DFT results

Calculations on the reaction [C4H9S]* + HfCl4 → Cl* + [C4H9S]HfCl3* at a full inhibitor layer of butanethiol (bound by BuSH → C4H9S* + ½ H2; 5.9 per nm²), less one molecule per cell, on clean (110) facet of Mo (1.54 nm² cell) with optB88-vdW//r2SCAN+rVV10 (remark: not checked against measurements; the separated products may be too high) yield a reaction energy (from the separated reactants to the separated products) of 1.16 eV.
With optB88-vdW//rev-vdW-DF2, we obtain for the reaction CH3C(CH2)C(CH3)CH3* → dmbd* + H* on Ru(0001) (dmbd: 2,3-dimethylbutadiene) (remark: not checked against measurements) a reaction energy (each species adsorbed separately) of -0.43 eV.